First-principles data

Formula & Space group & Case & Theory & Remark & Result \\
\hline
Fe$_{2}$Co & I4/mmm & (1 1 0) face & r²SCAN & - & work function 4.88 eV \\
LiScSiO$_{4}$ & Pnma & - & HSE & - & calculated band gap 6.66 eV \\
NbW$_{3}$ & Fm$\bar{3}$m & - & r²SCAN & - & net magnetic moment 0.00 μB per atom \\
RbMn$_{4}$Se$_{8}$ & R$\bar{3}$m & - & r²SCAN & the magnetic order is undecided & net magnetic moment 1.00 μB per atom \\
Ba$_{2}$TaO$_{4}$ & I4/mmm & - & r²SCAN & - & elongation of the equilibrium shape 1; flatness of the equilibrium shape 1.78; share of the equilibrium shape on its main form of face 43 %; mean surface energy of the equilibrium shape 0.61 J/m²; formation energy of a 5 nm particle -2.965 eV per atom; sphericity of the equilibrium shape 0.87 \\
Fe$_{2}$Zn$_{3}$ & I4/mmm & - & r²SCAN & - & density 7.96 g/cm³; energy above competing phases 16 meV/atom; cohesive energy 2.76 eV/atom; states at Fermi level 0.39 per eV per atom \\
orthorhombic Y$_{2}$TiO$_{5}$ & Pnma & gap: HSE06, wavelength: 589, thickness: 500 & r²SCAN with independent particles and HSE06's gap, at long wavelengths & - & long-wave refractive index by independent particles 1.96; long-wave birefringence by independent particles 0.015 \\
BaSi$_{6}$ON$_{8}$ & Imm2 & - & r²SCAN & - & electronic permittivity by r2SCAN 3.97 \\
Ra$_{4}$CoO$_{6}$ & R$\bar{3}$c & - & r²SCAN+rVV10 & - & density 8.94 g/cm³; cohesive energy 4.87 eV/atom \\
Ca$_{2}$MgO$_{3}$ & P$\bar{3}$m1 & - & PBE0 & - & net magnetic moment 0.00 μB per atom \\
In$_{7}$GaO$_{12}$ & C2/c & - & a search for hops corrected in HSE06 (with a learned potential, which alone relaxed some or all structures) & here with no correction for the supercell's size & migration barrier for O by vacancies along the easiest path, by HSE06 0.99 eV \\
Pb$_{8}$Zr$_{5}$Ti$_{3}$O$_{24}$ & Pm & Sb$_{Ti}$ defect & the study of a defect (r²SCAN, along one configuration coordinate) & - & width of the defect's emission band at half its height, at 300 K 0.60 eV; defect's Huang-Rhys factor 10.8 \\
Ag$_{3}$Hg$_{2}$In$_{3}$Se$_{8}$ & P$\bar{4}$ & - & r²SCAN+rVV10 & - & formation energy -0.43 eV per atom \\
AgZn3InS5 & C2221 & - & r²SCAN+rVV10 & - & calculated band gap 1.39 eV \\
double perovskite Sr$_{2}$NiWO$_{6}$ & I4/m & - & r²SCAN & - & bulk modulus 156 GPa \\
Li$_{2}$CuGe & F$\bar{4}$3m & - & r²SCAN+rVV10 & - & density 4.88 g/cm³; energy above competing phases -26 meV/atom; cohesive energy 3.18 eV/atom; states at Fermi level 0.25 per eV per atom \\
Ga$_{5}$P$_{3}$Te$_{3}$ & Pmm2 & - & r²SCAN+rVV10 & - & density 5.08 g/cm³; energy above competing phases 39 meV/atom; cohesive energy 3.44 eV/atom \\
Cu3PSe2S2 & Pmn21 & - & r²SCAN & - & electronic permittivity by r2SCAN 10.19 \\
V$_{16}$OSe$_{15}$ & Fmm2 & - & r²SCAN & - & bulk modulus 86 GPa \\
Ba$_{5}$OS$_{4}$ & R$\bar{3}$m & - & DD-r²SCANH with spin-orbit coupling & - & excess of the least direct gap over the band gap by DD-r2SCANH 0.12 eV \\
SrSn$_{3}$O$_{2}$F$_{10}$ & C2/m & - & r²SCAN+rVV10 & - & net magnetic moment 0.00 μB per atom \\
LaNi$_{2}$Si$_{2}$ & I4/mmm & - & r²SCAN & - & shear modulus 64 GPa; Young's modulus 164 GPa \\
Zr$_{2}$Zn$_{3}$Al & Pmm2 & - & r²SCAN & - & net magnetic moment 0.00 μB per atom \\
Hf$_{2}$Ga$_{2}$Al & Fdd2 & - & r²SCAN & - & formation energy -0.57 eV per atom \\